| Formula | Space group | System | Theory | Surface energy γ [J m-2] |
|---|---|---|---|---|
| Co5Si (110) | #123 | 5.4 Å thick | PET-OMat-S (machine-learned potential) | 2.16 |